Computed values

Ir2S4Zn [Fd-3m], at T = 600 K | r2SCAN | heat-carrier mean free path (median) 87 nm | median group speed of heat-conducting phonon modes 2.7 km s⁻¹ | median phonon lifetime (heat-carrying modes) 32 ps
CdGa4As4S [R3m], at 600 K | r2SCAN | heat-carrier mean free path (median) 36 nm | median group speed of heat-conducting phonon modes 2.3 km s⁻¹ | median phonon lifetime (heat-carrying modes) 16 ps
GaMnS7Sm3 [P63], at T = 600 K | r2SCAN | heat-carrier mean free path (median) 22 nm | median group speed of heat-conducting phonon modes 2.4 km s⁻¹ | median phonon lifetime (heat-carrying modes) 7.1 ps
Al2O7V2 [C2/c], at T = 300 K | r²SCAN+U | heat-carrier mean free path (median) 10 nm | median group speed of heat-conducting phonon modes 3.3 km s⁻¹ | median phonon lifetime (heat-carrying modes) 3.1 ps